Formula  Case  Theory  Remark  Arrhenius activation energy for reaction from the adsorbed state (250 °C) [eV]  Common logarithm of the forward reaction rate coefficient (per second, from the adsorbed state) at 250 °C  Base-10 logarithm of the reactive sticking coefficient, 250 °C
amorphous HfO2 with 6.7 OH per nm²  reaction [C8H17O3P]H* + HfCp(NMe2)3 → [C8H17O3P]Hf(C5H5)(NMe2)2* + HNMe2 (HfCp(NMe2)3 = (cyclopentadienyl)tris(dimethylamido)hafnium) at a full inhibitor layer of octylphosphonic acid (bound by OctPO3H2 + OH* → PC8H17O3* + H* + H2O; 5.0 per nm²), less one molecule per cell,, 1.19 nm² cell, gas at 10 Pa  transition-state theory on ωB97M-V//r²SCAN+rVV10  not checked against measurements; from a constrained structure, not a true saddle; one patch of a glass that a learned potential made; the reference layer relaxed to a lower form; with estimated vibrations  4.33  -33.6  -45.4